Formula & Space group & Case & Theory & Remark & Result \\
\hline
Cs12HfSiTe2F16 & P-3m1 & (01-12) surface & r²SCAN+rVV10 & the crystal distorts in a learned potential & EA (semi-local DFT) -0.35 eV; ionization potential (semilocal DFT) 2.33 eV \\
orthorhombic diruthenium trisilicide & - & (021) slab & r²SCAN+rVV10 & - & EA (semi-local DFT) 4.32 eV; ionization potential (semilocal DFT) 4.99 eV \\
Ba2WO2N2 & C2/m, No. 12 & (001) slab & r2SCAN & - & EA (semi-local DFT) 1.66 eV; ionization potential (semilocal DFT) 4.62 eV \\
BiScO4 & P-1 & (203) surface & r²SCAN+rVV10 & - & EA (semi-local DFT) 5.43 eV; ionization potential (semilocal DFT) 6.85 eV \\
Cd4BeS5 & I-4, No. 82 & (132) slab & r²SCAN+rVV10 & - & EA (semi-local DFT) 4.38 eV; ionization potential (semilocal DFT) 6.40 eV \\
Mg2Ga4O2S5Cl2 & P-3m1 & (0001) surface & r²SCAN+rVV10 & about 4.4 eV less on a face of like energy & EA (semi-local DFT) 7.86 eV \\
GeSi2O6 & C2/c, No. 15 & (11-1) slab & r²SCAN+rVV10 & - & EA (semi-local DFT) 3.32 eV; ionization potential (semilocal DFT) 8.64 eV \\
Sc3IrO7 & C2221, No. 20 & (011) slab & r²SCAN+rVV10 & the crystal distorts in a learned potential & EA (semi-local DFT) 5.53 eV; ionization potential (semilocal DFT) 5.96 eV \\